r²SCAN on r²SCAN+rVV10 geometries predicts that a C atom (bonded to H and 2 C, and to La of the surface; one of 2 alike) of intact adsorbed aniline on bare hexagonal La2O3(0001) (coverage 0.83 per nm²) has a Bader charge of C (ground state) of -0.05 e. r²SCAN+rVV10 gives one H2 molecule in amorphous As2Se3 (at one cell's bottleneck, centred 1.52 Å from the nearest atom of the undisturbed glass, closest contact H to Se 2.63 Å) (remark: a learned potential made the glass) a length of the hop over the barrier of 3.0 Å, a largest net move of an atom of the glass in the hop over the barrier of 1.1 Å, a barrier of that single hop from its shallower side (at coarser settings) of 0.11 eV and a barrier of that single hop from its deeper side (at coarser settings) of 0.13 eV. DFT-r2SCAN gives a fluorine atom occupying an oxygen lattice site in hexagonal GeO$_{2}$ (total spin moment of 1 μB in the 0 charge state and 0 μB in the -1 charge state, with a metastable structure in the 0 charge state) (remark: one charge is never the lowest (negative U); it has rearranged away from the named sites; such values missed their lab check) a relaxation energy (charge 0, from the geometry of charge -1) of 2.04 eV. DFT-HSE06 predicts that rhodium at an interstitial site in 4H-SiC (4H polytype, charge 0, spin 1/2, about C1 symmetry, nucleus: Si with 4 C at 1.78 to 1.89 Å, 5.3 Å from the atom with the most spin) has a net spin on the atom (in its Voronoi cell) of 0.011 electrons, a net s spin on the atom (in its PAW sphere) of 0.002 electrons, a net p spin on the atom (in its PAW sphere) of 0.007 electrons and a net d spin on the atom (in its PAW sphere) of 0.002 electrons.